- trigonal Ni2Po in #164: DFT-r2SCAN heat of formation 0.04 eV atom⁻¹
- trigonal Li2PaBr6 in #162: r²SCAN+rVV10 heat of formation -1.70 eV atom⁻¹
- monoclinic BaY2Hf4Se12 in #12: r²SCAN+rVV10 heat of formation -1.79 eV atom⁻¹
- orthorhombic ZnBe2O3 in #43: DFT-HSE06 heat of formation -2.34 eV atom⁻¹
- hexagonal Hf4Zr8C8S5 in #187: DFT-r2SCAN heat of formation -1.28 eV atom⁻¹
- monoclinic NaNdMnWO6 in #7: DFT-HSE06 heat of formation -2.48 eV atom⁻¹
- orthorhombic LaScS3 in #62: DFT-r2SCAN heat of formation -2.37 eV atom⁻¹
- monoclinic Li7Be4Mo9Si14N36 in #8: r²SCAN+rVV10 heat of formation -1.18 eV atom⁻¹